DFT results

- Ti5Ru4Al (P4/mmm), (101) surface plane, 12.0 Å film: DFT (r2SCAN) mean distance to the nearest neighbour 2.573 Å, distance between the film's outermost nuclei 11.22 Å, shortest distance between two atoms 2.396 Å
- NiAs-type CoSb, (11-20) surface plane, 7.6 Å film: DFT (r2SCAN) mean distance to the nearest neighbour 2.486 Å, distance between the film's outermost nuclei 5.963 Å, shortest distance between two atoms 2.440 Å
- SrCa2Zn2Ga2 (R-3m), (11-20) surface, 6.7 Å film: DFT (r2SCAN) mean distance to the nearest neighbour 2.807 Å, distance between the film's outermost nuclei 5.681 Å, shortest distance between two atoms 2.528 Å
- Mg2HfZr3N6 (C2/m), (010) surface plane, 14.3 Å film: DFT (r2SCAN) mean distance to the nearest neighbour 2.179 Å, distance between the film's outermost nuclei 12.64 Å, shortest distance between two atoms 2.104 Å
- Mn2Ag2AsS6 (C2/m), (110) surface plane, 10.1 Å film: DFT (PBEsol) (remark: not the ground state) mean distance to the nearest neighbour 2.286 Å, distance between the film's outermost nuclei 8.410 Å, shortest distance between two atoms 2.223 Å
- VW2Si6 (I4/mmm), (110) surface plane, 9.0 Å film: DFT (r2SCAN) mean distance to the nearest neighbour 2.516 Å, distance between the film's outermost nuclei 6.944 Å, shortest distance between two atoms 2.462 Å
- rock-salt PuSb, (001) surface plane, 12.3 Å film: DFT (PBEsol) mean distance to the nearest neighbour 3.058 Å, distance between the film's outermost nuclei 9.503 Å, shortest distance between two atoms 3.035 Å
- LaIn6 (P4/nbm), (100) surface, 9.8 Å film: DFT (r2SCAN) mean distance to the nearest neighbour 2.951 Å, distance between the film's outermost nuclei 8.443 Å, shortest distance between two atoms 2.782 Å